Simulation summary

Crystal; Space group; System; experiment; Theory; Remark; Result
CdSnSb2; P3m1; -; -; PET-OMat-S (machine-learned potential); without LO-TO splitting; highest phonon wavenumber at q = 0 (without LO–TO splitting) 173 1/cm
Mg5ZnO6; Cmmm; neutral V_O defect (site 4 of 4), pure-element reservoirs, 24-atom supercell; -; SevenNet-l3i5 (machine-learned potential); -; defect formation enthalpy ΔHf 5.5 eV
wurtzite AlP; P63mc; (10-10) surface, 16.7 Å film; -; LDA; -; electron affinity 4.1 eV
AgGaSeTe(010); Cm; slab thickness = 5.9 Å; -; r2SCAN+rVV10; doubtful: the cells may differ in a second way, such as a distortion that only some of them made, so their differences needn't come from the stated change; work function Φ 4.8 eV
nantokite (CuCl); -; (110)-oriented surface, slab thickness = 11.2 Å; -; PBEsol; -; surface formation energy -0.1 J/m²
CaF2-type PtAl2; -; neutral V_Al defect, 24 atoms/cell; -; r2SCAN; -; electronic density of states near the Fermi level (within about 0.4 eV) 0.400 states/eV per atom
PdCo2(10-10); P-3m1; slab thickness = 6.8 Å; -; MACE-MPA-0 (machine-learned potential); -; surface formation energy 1.9 J/m²
Fe2PtNi; P4/mmm; -; -; EAM (force field); -; "polycrystalline shear modulus in the Voigt-Reuss-Hill approximation 41.85 GPa; Young's modulus (Voigt–Reuss–Hill average) 116.2 GPa; elastic stiffness c11 184.0 GPa; elastic stiffness c12 168.6 GPa; elastic stiffness c13 161.1 GPa; elastic stiffness c33 212.9 GPa"
Li2IrGa(110); F-43m; slab thickness = 8.4 Å; -; PBEsol; -; electronic density of states near the Fermi level (within about 0.2 eV) 0.441 states/eV per atom
CrMn2O6; -; Fe substituting for Cr in a sheet, 1 in 4; -; PBE; -; work function Φ 7.1 eV
HfSSe; P3m1; 2D sheet, 4 ML; -; PBE; doubtful; ionisation energy 5.8 eV
LuSi2TaO8; I-4; neutral Si vacancy (site 1 of 2), 24-atom cell; -; RPBE; -; "total spin magnetic moment of the cell 4 μB; maximum site-projected spin moment 0.693 μB"
Mn2B(101); I4/mcm; slab thickness = 6.4 Å; -; r2SCAN; doubtful; electronic density of states near the Fermi level (within about 0.2 eV) 1.217 states/eV per atom
Pt2Sn3(0001); P63/mmc; slab thickness = 13.0 Å; -; PBE; doubtful: it includes the strain energy of another functional's geometry; surface formation energy 0.7 J/m²
ordered Si0.25Ge0.75C; Pm-3m; -; -; PBE; doubtful; electronic density of states near the Fermi level (within about 0.4 eV) 0.312 states/eV per atom
SmSI-type HfNCl; -; 2D sheet, 2 ML; bulk HfNCl (β, R-3m): band gap 3.5 eV (indirect, approximate); PBEsol; -; calculated E_gap 2.3 eV